PBEsol gives P substituting for Ti at the (101) twin boundary in C54 TiSi2 (1.24 solute atoms per square nanometre, a-axis shortest, c-axis longest) (remark: not checked against measurements) a segregation energy from the same sort of site in bulk TiSi2 (negative if bound) at the most stable site of -0.54 eV.